DFT results

Compound; Symmetry; System; Method; Remark; Defect formation energy [eV]
rhombohedral Zr3Ge3N8; R3; neutral Ge vacancy defect (VGe), 28-atom cell, from the pure elements; revTPSS; doubtful: it includes the strain energy of another functional's geometry; 6.0
TiMo2CrB4; Amm2; neutral N interstitial, 24-atom cell, from the pure elements; DFT (PBE); -; 2.3
Ga3AlSb4; Pmm2; neutral Al vacancy, 32-atom cell, from the pure elements; DFT-LDA; doubtful; 2.2
trigonal Hf4S2Se3Te3; P3m1; neutral Te vacancy defect (VTe) (site 2 of 3), 36-atom cell, from the pure elements; PBE+D3(BJ); -; 2.8
triclinic Ga6N3P2As; P1; neutral Ga vacancy defect (VGa) (site 5 of 6), 24-atom cell, from the pure elements; PET-OMAD-S (machine-learned potential); -; 2.5
Mo4SSeTe6; Pm; neutral Te vacancy (site 4 of 6), 24-atom cell, from the pure elements; rev-vdW-DF2; -; 2.5
orthorhombic Mg6SnAs; Amm2; neutral Mg vacancy defect (VMg) (next to 10 Mg and 2 Sn), 32-atom cell, from the pure elements; DFT-LDA; -; 0.4
hexagonal Cu2Cd5; P63/mmc; neutral Cu vacancy defect (VCu) (12-fold site), 28-atom cell, Cd-rich; PET-OMAD-S (machine-learned potential); -; 0.4
tetragonal SrHfRu2Si2; P4mm; neutral Ru-on-Hf antisite defect (RuHf), 24-atom cell, from the pure elements; revPBE; doubtful: it includes the strain energy of another functional's geometry; 2.0
cubic trivanadium silicide; -; neutral vanadium vacancy defect (Va_V), 32-atom cell, Si-rich; PET-MAD-S 1.6 (machine-learned potential); -; 1.8
trigonal WMoSe3Te; P3m1; neutral Te-on-Se antisite defect (TeSe) (site 3 of 3), 24-atom cell, from the pure elements; PBE+D3(BJ); -; 0.7
cubic titanium monohydride; Fm-3m; neutral H vacancy defect (VH), 54-atom cell, H-rich; r2SCAN meta-GGA; -; 0.8
rhombohedral Si2CGe; R3m; neutral C-on-Ge antisite defect (CGe), under +0.5% of biaxial strain in the (0001) plane (on the ordered crystal's own axes), 28-atom cell, from the pure elements; PET-OMat-S (machine-learned potential); -; -0.9
rhombohedral CdZnSi2O6; R3; neutral native Si interstitial (Si_i), 40-atom cell, from the pure elements; DFT-LDA; doubtful: it includes the strain energy of another functional's geometry; 5.5
monoclinic Mo2SSe2Te; P21/m; neutral S vacancy defect (VS), 24-atom cell, from the pure elements; DFT-LDA; doubtful: it includes the strain energy of another functional's geometry; 3.6
rhombohedral Ge3Si11; R3m; neutral Si vacancy defect (VSi) (site 5 of 11), 42-atom cell, Si-rich; DFT-LDA; -; 3.3
tetragonal BaMg4Si3; P4/mmm; neutral Si vacancy defect (VSi) (8-fold site), 32-atom cell, from the pure elements; PET-MAD-S 1.6 (machine-learned potential); -; 2.0
MoAlB MAB phase; Cmcm; neutral Al-on-B antisite defect (AlB), 30-atom cell, from the pure elements; DFT (PBEsol); -; 2.9
monoclinic In4Ga3P6As; Cm; neutral P vacancy defect (VP) (site 2 of 6), 28-atom cell, from the pure elements; DFT-LDA; doubtful: it includes the strain energy of another functional's geometry; 3.0
L11 PtCu; -; neutral Pt-on-Cu antisite defect (PtCu), 32-atom cell, Pt-rich; DFT (PBE); -; 0.0
trigonal In2BAs3; P3m1; neutral As vacancy defect (VAs) (next to 1 B), under +3% of biaxial strain in the (0001) plane (on the ordered crystal's own axes), 24-atom cell, from the pure elements; WC; doubtful: it includes the strain energy of another functional's geometry; 2.3
monoclinic Pb5S2Se3; C2/m; neutral Pb-on-Se antisite defect (PbSe) (site 1 of 2), 30-atom cell, from the pure elements; r2SCAN meta-GGA; doubtful; 2.9
tetragonal YScIn2N4; P4/mmm; neutral Y-on-Sc antisite defect (YSc), 32-atom cell, from the pure elements; TPSS; doubtful: it includes the strain energy of another functional's geometry; 0.4
tetragonal HfZrSi2O8; I-4m2; neutral O vacancy defect (VO) (site 2 of 2), 36-atom cell, from the pure elements; MACE-MPA-0 (machine-learned potential); -; 5.6
trigonal MoVS3Te; P3m1; neutral Te-on-S antisite defect (Te_S) (site 3 of 3), 24-atom cell, from the pure elements; DFT (PBE); doubtful: it includes the strain energy of another functional's geometry; 1.3
monoclinic GeSi2N4; P21/m; neutral N vacancy defect (VN) (site 1 of 4), 28-atom cell, from the pure elements; MACE-MPA-0 (machine-learned potential); -; 3.6
monoclinic Y2TaNbO8; P2; neutral native Ta interstitial (Ta_i), 24-atom cell, from the pure elements; SevenNet-l3i5 (machine-learned potential); -; 4.1
FeB-type HfSi; Pnma; neutral Hf interstitial, 32-atom cell, Hf-rich; DFT (PBEsol); -; 6.9
MgHg2Zn3S6; Cm; neutral Zn interstitial, 24-atom cell, from the pure elements; PBE+D3; doubtful: it includes the strain energy of another functional's geometry; 1.0
monoclinic Sn4S7Se; Pm; neutral S vacancy defect (VS) (site 7 of 7), 24-atom cell, from the pure elements; PBE+D3(BJ); -; 1.7
PdCu2O4; C2/c; neutral O vacancy (site 1 of 2), 28-atom cell, from the pure elements; DFT (PBE); doubtful: it includes the strain energy of another functional's geometry; 1.3
monoclinic HfWO5; Pm; neutral O vacancy defect (VO) (site 3 of 5), 28-atom cell, from the pure elements; DFT (PBE); -; 4.3